First-principles data

Calculations on substitutional carbon on the oxygen site in bixbyite In2O3 (1×10²⁰ cm⁻³ defects in the +4 charge state, C displaced on relaxation into an interstitial–vacancy-like pair, without phonon–carrier scattering) with r²SCAN + T-matrix and Boltzmann transport (remark: this method missed its lab check on dopants that give free carriers; the change in the bonds probably reaches beyond the atoms calculated; rough, as an atom is too loosely held to be harmonic) yield a κL (300 K, defect mass perturbation only) of 13.4 W/(m·K).
Calculations on substitutional lanthanum on the silicon site in β-SiC (q = -1, defect density 1×10²⁰ cm⁻³, without phonon-carrier scattering) with r²SCAN + T-matrix and Boltzmann transport (remark: this method missed its lab check on dopants that give free carriers; the defect's scattering is probably a little low; may not be converged in the phonon mesh) yield a κ_lat at 300 K with the defect modeled as a pure force-constant perturbation of 223 W/(m·K).
Calculations on Cu on C's site in C (Fd-3m) (charge -1, 2 unpaired electrons, no free-carrier scattering) with HSE06 (partly with r²SCAN force constants) + T-matrix and Boltzmann transport (remark: the same calculation in r2SCAN missed its lab check on dopants that give free carriers; leaves out scattering by the defect's spin or reorientation; rough, as its spin state depends on the k-points) yield a phonon thermal conductivity at 300 K and a defect density of 1 × 10¹⁷ cm⁻³ of 2570 W/(m·K), a κph (T = 300 K, n_def = 1 × 10¹⁸ cm⁻³) of 2290 W/(m·K), a lattice thermal conductivity at 300 K for a defect concentration of 1 × 10¹⁹ cm⁻³ of 1420 W/(m·K) and a lattice contribution to the thermal conductivity at 300 K with 1 × 10²⁰ defects per cm³ of 470 W/(m·K).
With r²SCAN + T-matrix and Boltzmann transport, we obtain for substitutional zirconium on the indium site in ZnInGaO4 (R3m) (orientationally averaged, ordered configuration, 1×10²⁰ cm⁻³ defects in the +1 charge state, without scattering by free carriers) (remark: this method missed its lab check on dopants that give free carriers; the defect's scattering is probably a little low; the change in the bonds probably reaches beyond the atoms calculated; the real, disordered material conducts heat much less well) a phonon thermal conductivity kph at 300 K for a Casimir length of 20 nm of 5.49 W/(m·K), a phonon thermal conductivity kph at 300 K for a Casimir length of 100 nm of 9.79 W/(m·K) and a phonon thermal conductivity kph at 300 K for a Casimir length of 1000 nm of 16.6 W/(m·K).
Calculations on interstitial O in wurtzite AlN (P63mc) (neutral, averaged over directions) with HSE06 (partly with r²SCAN force constants) + T-matrix and Boltzmann transport (remark: the same calculation in r2SCAN missed its lab check) yield a phonon thermal conductivity at 300 K and a defect density of 1 × 10¹⁷ cm⁻³ of 340 W/(m·K), a κph (T = 300 K, n_def = 1 × 10¹⁸ cm⁻³) of 335 W/(m·K), a lattice thermal conductivity at 300 K for a defect concentration of 1 × 10¹⁹ cm⁻³ of 302 W/(m·K), a lattice contribution to the thermal conductivity at 300 K with 1 × 10²⁰ defects per cm³ of 188 W/(m·K) and a κph (T = 300 K, n_def = 1 × 10²¹ cm⁻³) of 73.5 W/(m·K).
With r²SCAN + T-matrix and Boltzmann transport, we obtain for substitutional aluminum on the gallium site in corundum-type Ga2O3 (defect conc. 1E20/cm³, charge 0) (remark: this method missed its lab check) a lattice thermal conductivity perpendicular to the c axis at 300 K of 15.6 W/(m·K) and a lattice thermal conductivity along the c axis at 300 K of 16.5 W/(m·K).
Calculations on substitutional arsenic on the nitrogen site in cubic BN (q = +2, defect density 1×10²⁰ cm⁻³, without phonon-carrier scattering) with r²SCAN + T-matrix and Boltzmann transport (remark: this method missed its lab check on dopants that give free carriers; rough, as its electronic state depends on the k-points; the force constants are rough) yield a κL (300 K, defect mass perturbation only) of 346 W/(m·K).
Calculations on substitutional gallium on the aluminum site in zinc-blende AlAs (defect conc. 1E20/cm³, charge 0) with r²SCAN + T-matrix and Boltzmann transport (remark: this method missed its lab check) yield a κL (300 K, defect mass perturbation only) of 63.1 W/(m·K) and a κ_lat at 300 K with the defect modeled as a pure force-constant perturbation of 97.7 W/(m·K).
With HSE06 (partly with r²SCAN force constants) + T-matrix and Boltzmann transport, we obtain for substitutional chlorine on the nitrogen site in α-GaN (+2 charge state, 1 × 10²⁰ defects per cm³, excluding scattering by free carriers, isotropic average) (remark: the same calculation in r2SCAN missed its lab check on dopants that give free carriers; the defect's scattering is probably a little low) a κ_lat at 300 K with the defect modeled as a pure force-constant perturbation of 129 W/(m·K).
Calculations on a substitutional magnesium atom in Si-I (-2 charge state, excluding phonon scattering by free carriers) with PBEsol (partly with r²SCAN force constants) + T-matrix and Boltzmann transport (remark: the same calculation in r2SCAN missed its lab check on dopants that give free carriers) yield a phonon thermal conductivity at 300 K and a defect density of 1 × 10¹⁷ cm⁻³ of 131 W/(m·K), a κph (T = 300 K, n_def = 1 × 10¹⁸ cm⁻³) of 128 W/(m·K), a lattice thermal conductivity at 300 K for a defect concentration of 1 × 10¹⁹ cm⁻³ of 112 W/(m·K), a lattice contribution to the thermal conductivity at 300 K with 1 × 10²⁰ defects per cm³ of 70.0 W/(m·K) and a κph (T = 300 K, n_def = 1 × 10²¹ cm⁻³) of 28.3 W/(m·K).
Calculations on substitutional lead on the aluminum site in corundum (Al2O3) (+1 charge state, 1 × 10²⁰ defects per cm³, excluding scattering by free carriers, isotropic average) with PBEsol (partly with r²SCAN force constants) + T-matrix and Boltzmann transport (remark: the same calculation in r2SCAN missed its lab check on dopants that give free carriers; the defect's scattering is probably a little low; may not be converged in the phonon mesh) yield a κ_lat at 300 K with the defect modeled as a pure force-constant perturbation of 31.9 W/(m·K).
With r²SCAN + T-matrix and Boltzmann transport, we obtain for Hf on Ga's site in zinc-blende GaAs (F-43m) (charge +1, no free-carrier scattering, 1e20 defects/cm³) (remark: this method missed its lab check on dopants that give free carriers; the defect's scattering is probably a little low) a phonon thermal conductivity kph at 300 K for a Casimir length of 20 nm of 5.34 W/(m·K), a phonon thermal conductivity kph at 300 K for a Casimir length of 100 nm of 9.86 W/(m·K) and a phonon thermal conductivity kph at 300 K for a Casimir length of 1000 nm of 15.7 W/(m·K).
With HSE06 (partly with r²SCAN force constants) + T-matrix and Boltzmann transport, we obtain for substitutional oxygen on the germanium site in zinc-blende Ge0.5Si0.5 (ordered host, q = 0, O relaxes off-site to an interstitial-like position next to a vacancy, n_def = 1 × 10²⁰ cm⁻³) (remark: the same calculation in r2SCAN missed its lab check; from a small supercell, whose images affect the defect strongly; the real, disordered material conducts heat much less well) a κL (300 K, defect mass perturbation only) of 89.6 W/(m·K) and a κ_lat at 300 K with the defect modeled as a pure force-constant perturbation of 33.2 W/(m·K).